1. lone Ta ad-atom on Mo(100): transition-state theory on PBEsol (remark: the same calculation in r2SCAN+rVV10 missed its lab check on barriers; the search for paths was incomplete; the prefactor is assumed, and may be tenfold off) rate per path of exchange with a surface atom (25 °C) 3.3e-14 s⁻¹, rate per path of exchange with a surface atom (100 °C) 5.4e-09 s⁻¹, rate per path of exchange with a surface atom (250 °C) 0.0047 s⁻¹, rate per path of exchange with a surface atom (400 °C) 9.1 s⁻¹
2. tetragonal P42/nmc phase of Hf₀.₅Zr₀.₅O₂ with 3.12% of the O sublattice left vacant without charge compensation, in-plane cell vectors of the polar phase's (001) plane scaled by -2% biaxial strain, own orientation of lowest energy, one special quasi-random Hf₁₆Zr₁₆O₆₂ cell: LDA (remark: the same calculation in r2SCAN+rVV10 missed its lab check) mean static permittivity (at fixed strain) 46.5, static permittivity normal to the film (at fixed strain, with its fourfold axis along the film's normal) 19.3, lowest principal static permittivity (at fixed strain) 19.3, middle principal static permittivity (at fixed strain) 53.8, highest principal static permittivity (at fixed strain) 66.5
3. α-cristobalite SiO₂ (101) with silanol number αOH = 4.9 nm⁻² (single silanols), C atom (in C4H11HfO2; bonded to 2 H, O and C; one of 2 alike) of the adsorbed product of the step O-Hf(OEt)3* → O-HfH(OEt)2* + MeCH=O (earlier: Hf(OEt)4 monomer binds at O-H and loses OEt as EtOH), adsorbed at a surface density of 0.61 × 10¹⁴ per cm²: PBEsol ΔSCF on r²SCAN+rVV10 geometries (remark: not checked against measurements; the product may have lower forms) core-level C 1s binding-energy shift (relative to C bonded to 2 H, O and C in gaseous Hf(OEt)4) 0.05 eV
4. wurtzite ZnO [P63mc], S on O's site next to a vacancy of Zn, charge -1, spin 1/2, about Cs symmetry, nucleus: S with 3 Zn at 2.30 to 2.31 Å, part of the defect and with the most spin: r²SCAN on HSE06 geometries (remark: this charge is never the stable one; the isotropic part lacks core polarization) isotropic ³³S hyperfine coupling a 90.8 MHz, axial ³³S hyperfine coupling b (A∥ = a + 2b) 41.9 MHz
5. AlN, H interstitial defect paired with a Zr atom occupying an Al lattice site (Hᵢ–Zr_Al), charge state 0: r2SCAN (remark: such values missed their lab check) initial-state N 1s binding-energy shift from the perfect crystal (mean over 2 atoms 4.1 Å from the defect's centre) -0.15 eV
6. polar orthorhombic (Pca21) ZrO2 with Sr on 3.12% of the cation sites and W on 3.12% of the cation sites, stress-free, one quasi-random Zr30SrWO64 cell, uniform polarization reversal with oxygen crossing the cation planes, through Pbcm: HSE06 on r²SCAN+rVV10 geometries (remark: not checked against measurements) switching barrier 158.2 meV per formula unit
7. elementary step SiHCl₃* → SiCl₃* + H* on NiSi(111) (Ni/Si termination, Cl precoverage 6.9 nm⁻²), supercell area of 1.16 nm²: RPBE//rev-vdW-DF2 (remark: the barrier may be too high, as the path starts above the reactants' lowest state; the layer rearranges into a higher form than its reference, and a lower one may exist; it binds differently on the clean surface) energy of the transition state less that on the clean surface, both relative to the gas 1.47 eV
8. bare (0001) β-Si₃N₄, C atom (in C8H12Pt; bonded to H and 2 C, and to Si of the surface) of reacted Pt(MeCp)Me3 (split into C9H15Pt (on N and Si) and H (on N)), adsorbed at a surface density of 0.67 × 10¹⁴ per cm²: r²SCAN on r²SCAN+rVV10 geometries (remark: the surface is metastable, as it has a lower form; other products may be lower) Bader charge of C (ground state) -0.62 e, Bader charge of C (with the core hole, counting its charge) -1.32 e, adsorbate's gain of Bader electrons with the core hole (which overstates the charge transfer) 0.33
9. a-InGaZnO (In:Ga:Zn = 1:4:1) with one O atom replaced by F: r2SCAN (remark: a learned potential made the glass; not checked against measurements; some of the neutral vacancies are shallow in r2SCAN, and may ionise in a larger cell) standard deviation over sites of the Fermi level, counted upwards from the conduction band minimum, at which the ion takes two electrons and parts into a neutral O vacancy and a distant ion (charge +1) 0.26 eV
10. the reaction Ir(cod)(Cp)* + O* → Ir(cyclo[CCHCHCHCH])(cod)* + OH* on Ir(211), cod: 1,5-cyclooctadiene: RPBE//rev-vdW-DF2 (remark: an adsorbate's ring lies on the surface, and has nearly left its metal; the barrier may be far too high, as the path may not begin at the reactant's lowest pose) activation barrier from the separately adsorbed reactants 1.79 eV
11. Ta substituting for Ni at the Σ9 (221)[1-10] symmetric tilt grain boundary in CsCl-type NiAl, one solute atom per 0.74 nm²: PBEsol (remark: not checked against measurements; may depend strongly on the coverage; the cut leaves faces that lie above the crystal's plain ones) Rice-Wang change in the work of separation per solute atom (negative if embrittling) (solute at its most stable site on either fracture surface) -0.81 eV
12. anatase (TiO₂), Cr atom occupying a Ti lattice site (Cr_Ti), net spin moment: 1 μB for charge +3, 2 μB for charge +2: HISS + one-dimensional multiphonon theory with HSE06 coupling (remark: the same atoms are lower as another defect; the spin is unsure; the host also self-traps holes; such values missed their lab check badly, and real capture can be far faster) direct multiphonon capture cross-section at 300 K (hole capture at charge +2) 1.4e-18 cm²
13. orthorhombic Hf₀.₅Zr₀.₅O₂ sandwiched between two TiN(111) electrodes, Zr atom (bonded to 4 O at 2.08 to 2.35 Å and 1 Ti at 3.72 Å; 1.9 Å from the defect's centre; 2.8 Å into the orthorhombic Hf0.5Zr0.5O2 from the electrode's outer plane that the polarization points towards) at an O vacancy (4.4 Å into the orthorhombic Hf0.5Zr0.5O2 from the electrode's outer plane that the polarization points towards) in a stack: PBEsol ΔSCF on r²SCAN geometries (remark: atoms' shifts narrowly missed their lab check; one small model of the interface; the stack's own moments are left out; a final state screened by an electron from the metal, up to 1 eV under the poorly screened one; the oxide's binding energies are probably too high) difference of the Zr 3d binding energy from that of gaseous ZrF4 (the solid's counted from the Fermi level, and the gas's from the vacuum level) -10.31 eV
14. bixbyite In2O3 [Ia-3], F on O's site next to a vacancy of In, on the In site with 6 O neighbours at a mean 2.19 Å, net spin 2 μB at charge +2 and 1 μB at charge +1: HISS (remark: the same atoms are lower as another defect; the host also self-traps holes; such values missed their lab check) vertical photoionization energy (hole release from charge +2) 2.39 eV
15. La₂O₃(0001) (hexagonal phase, clean surface), F atom (bonded to C; one of 5 alike) of intact adsorbed hexafluoroacetylacetone (enol), adsorbed at a surface density of 0.83 × 10¹⁴ per cm²: r²SCAN ΔSCF on r²SCAN+rVV10 geometries (remark: its lab check passed, but had no case like this; a little less sure, as it converged slowly) core-level F 1s binding energy (from the vacuum level of the adsorbate-free surface, calibrated to one measured line) 692.70 eV
16. SiH₂I on Si-terminated NbSi₂(10-12) with 7.8 preadsorbed CH₃ per nm², supercell area of 1.53 nm²: RPBE//rev-vdW-DF2 (remark: the same calculation in rev-vdW-DF2 missed its lab check on clean surfaces; the surface itself rearranges; an adsorbed state may be short-lived; a bond is so stretched that an adsorbate may be little more than its pieces; may include a further rebuilding of the surface; the clean surface was searched harder than the layer) change in adsorption energy from the clean surface (positive if weaker) 1.25 eV